Calculated properties

When a neutral Sc vacancy (14-fold site) in Sc2NiAl (Pmm2) (32-atom cell, from the pure elements) is calculated with HSE06 (remark: doubtful: it includes the strain energy of another functional's geometry), the defect formation enthalpy ΔHf is 2.50 eV.
When an Al_As^{×} center in ordered Ga0.75Al0.25P0.5As0.5 (Cmm2, No. 35) (32-atom cell, chemical potentials of the pure elements) is calculated with PET-OMat-S (machine-learned potential), the defect formation enthalpy ΔHf is 2.71 eV.
When a neutral Pt vacancy in Pt2CuZn (I4/mmm) (32-atom cell, from the pure elements) is calculated with PET-OMAD-S (machine-learned potential), the defect formation enthalpy ΔHf is 1.42 eV.
We ran r2SCAN on a neutral Al vacancy (next to 3 As and 1 Sb) in GaAlAsSb (P3m1) (36-atom cell, from the pure elements) and found that its defect formation enthalpy ΔHf is 3.80 eV.
We ran SG4 on a V_W^{×} center in Ti4WC4N (R-3m, No. 166) (40-atom cell, chemical potentials of the pure elements) (remark: doubtful: it includes the strain energy of another functional's geometry) and found that its defect formation enthalpy ΔHf is 4.58 eV.
We ran HSE06 on an O_i^{×} center in Au8Cu (I4/mmm, No. 139) (supercell size: 27 atoms, chemical potential limit: Cu-rich) (remark: doubtful: it includes the strain energy of another functional's geometry) and found that its defect formation enthalpy ΔHf is 1.81 eV.
When a neutral Hf-on-Mg antisite (13-fold site) in Mg2Hf2Pt3 (R3m) (28-atom cell, from the pure elements) is calculated with r²SCAN+D3(BJ)-ATM+SOC (remark: doubtful: it includes the strain energy of another functional's geometry), the defect formation enthalpy ΔHf is 0.74 eV.
When a V_Cu^{×} center in Ru3CuAl4 (Pmmm, No. 47) (32-atom cell, chemical potentials of the pure elements) is calculated with r2SCAN, the defect formation enthalpy ΔHf is 1.12 eV.